{"compound": "substrate-free HfO₂ film with a thickness of 5 cation layers, cut parallel to the (111) plane of the polar Pca21 crystal", "system": "polar direction [001], 1×2 periodicity, adsorbed F⁻ (positive face) and F substituting for lattice O (negative face), each at 3 per 90 Å² cell", "method": "PBEsol on r²SCAN+rVV10 geometries", "remark": "not checked against measurements", "energy of the crystal that it was cut from relative to the bulk monoclinic (P21/c) phase [meV per cation]": 60.0, "vacuum level at the polarization's positive face minus that at its negative face [eV]": 0.64}
{"compound": "bare Mo(110)", "system": "reaction HfCp(NMe2)3 → Hf(NMe2)3* + C5H5* (HfCp(NMe2)3 = (cyclopentadienyl)tris(dimethylamido)hafnium), 1.12 nm² cell", "method": "r²SCAN+rVV10", "remark": "this method missed its lab check on barriers; a higher saddle may lie on the way; crowded by its periodic images; the saddle covers only part of the step", "activation barrier (from the adsorbed state) [eV]": 0.87, "transition-state energy (relative to the separated reactants) [eV]": -2.44}
{"compound": "Ge(100)-(2×1), with one Cl on each dimer atom", "system": "etch step (*Ge)2(*GeCl)GeCl → the surface without it + GeCl2(g) (GeCl2 leaving, with its neighbour's Cl), 1.28 nm² cell", "method": "RPBE//r²SCAN+rVV10", "remark": "r2SCAN+rVV10 missed its lab check on desorption; for the first to leave a perfect terrace", "reaction energy (to the separated products) [eV]": 1.80}
{"compound": "amorphous Ga-Zn mixed oxide with a molar Ga-to-Zn ratio of 5:1", "system": "Ga atom (neighbours O at 1.79, 1.84, 1.87 and 1.87 Å; nearest metal Zn at 3.02 Å; 4.48 Å from the defect) at an O vacancy (charge +1; the missing O was bonded to 3 Ga; nearest metals Ga at 1.6 Å, Ga at 2.3 Å, Ga at 2.5 Å, Ga at 2.9 Å and Ga at 3.3 Å)", "method": "r²SCAN", "remark": "a learned potential made the glass; it may ionize in a larger cell; this form is never the stable one in HSE06", "net s spin on the atom (in its PAW sphere) [electrons]": 0.005, "net p spin on the atom (in its PAW sphere) [electrons]": 0.003, "net d spin on the atom (in its PAW sphere) [electrons]": 0.001}
{"compound": "gaseous La(OMe)2⁺", "system": "singlet, cation of: dimethoxolanthanum", "method": "ωB97X-D3(BJ)", "zero-point energy [eV]": 2.260}
{"compound": "Cl-substituted Si(100)-(2×1):OH,H (3.4 Cl/nm² replacing OH, originally one OH and one H per dimer with every OH on the same side of the row)", "system": "recoil ejection of SiCl from the surface, 1.18 nm² cell, 0 K, initial velocity along the outward normal given to the whole SiCl unit, which is anchored by 3 Si-Si bonds and whose Si sits 1.95 Å below the top atom", "method": "r²SCAN+rVV10 on r²SCAN geometries", "remark": "the same calculation in r2SCAN missed its lab check on differences between elements' cohesive energies", "frozen-atom removal energy (to take neutral SiCl far away with every atom frozen) [eV]": 6.53}
{"compound": "disilicon dinitride oxide", "space_group": "Cmc2₁", "system": "Mn on the Si site, lowest-energy structure taken separately for each charge", "method": "HSE", "remark": "the supercell may bias an open shell's anisotropy; not checked against measurements", "change in formation energy at a hydrostatic volume change of -1.5% (charge -2, Fermi level at the valence band top) [meV]": 214, "change in formation energy at a hydrostatic volume change of +1.5% (charge -2, Fermi level at the valence band top) [meV]": -222, "change in formation energy at -2% biaxial strain in the (001) plane (charge -2, Fermi level at the valence band top) [meV]": 498, "change in formation energy at +2% biaxial strain in the (001) plane (charge -2, Fermi level at the valence band top) [meV]": -574, "change in formation energy at -1% strain under uniaxial stress along [100] (charge -2, Fermi level at the valence band top) [meV]": 138, "change in formation energy at +1% strain under uniaxial stress along [100] (charge -2, Fermi level at the valence band top) [meV]": -156}
{"compound": "amorphous InGaZnO_x (In/Ga/Zn molar ratio 10/1/1)", "system": "O atom (neighbours In at 2.09 Å (which has 3 O), In at 2.20 Å (5 O), In at 2.27 Å (6 O), In at 2.31 Å (6 O); 3.32 Å from the defect) at an O vacancy (charge +1; the missing O was bonded to 3 In; nearest metals In at 1.7 Å, In at 2.1 Å, In at 2.7 Å, In at 3.0 Å and In at 3.5 Å)", "method": "r²SCAN", "remark": "a learned potential made the glass; the structure isn't a minimum in HSE06; this form is never the stable one in HSE06", "net s spin on the atom (in its PAW sphere) [electrons]": 0.004, "net p spin on the atom (in its PAW sphere) [electrons]": 0.059}
{"compound": "reaction cod* → cyclo[CH2CH2CHCHCH2CHCHCH]* + H* on Rh(111)", "system": "cod: 1,5-cyclooctadiene", "method": "rev-vdW-DF2", "remark": "this method missed its lab check", "activation barrier from the adsorbed reactant [eV]": 0.23, "energy of the transition state relative to the gas-phase reactant [eV]": -1.83}
{"compound": "the reaction TiH(NH2)F* → TiH(NH2)* + F* on N/Ti-terminated TiN(100)", "method": "r²SCAN+rVV10//rev-vdW-DF2", "remark": "the same calculation in rev-vdW-DF2 missed its lab check", "activation barrier from the adsorbed reactant [eV]": 1.55}
{"compound": "amorphous InGaZnO4 of low density (5.53 g/cm³)", "system": "O atom (of a hydroxyl; neighbours In at 2.06 Å (which has 5 O), In at 2.10 Å (6 O); H at 0.988 Å; 0.99 Å from the defect) at interstitial H (charge +1; as a hydroxyl; nearest metals In at 2.6 Å, In at 2.6 Å, Ga at 2.8 Å, Zn at 3.1 Å and In at 3.1 Å)", "method": "r²SCAN", "remark": "not checked against measurements; a learned potential made the glass; includes a lasting rearrangement of the glass; without the cell's charged background, about 0.2 eV higher per unit of positive charge; with the core hole its sign may differ", "initial-state O 1s binding-energy shift (relative to its element's mean in the defect-free film) [eV]": 0.58, "initial-state O 1s binding-energy shift (relative to the same atom without the defect) [eV]": 0.26}
{"compound": "alpha-quartz SiO2", "space_group": "P3221", "system": "As on Si's site next to F on O's site, charge 0", "method": "r²SCAN", "Bader charge of O (one atom 1.5 Å from the defect's centre) [e]": -1.39, "Bader charge of O (one atom 1.7 Å from the defect's centre) [e]": -1.39, "Bader charge of O (one atom 1.8 Å from the defect's centre) [e]": -1.38, "Bader charge of Si (one atom 2.9 Å from the defect's centre) [e]": 3.24, "Bader charge of Si (one atom 3.1 Å from the defect's centre) [e]": 3.23, "Bader charge of O (one atom 3.2 Å from the defect's centre) [e]": -1.61}